r²SCAN+rVV10 predicts that KTlZrS3 (P21/m) has a VB1–VB2 splitting of 0.19 eV.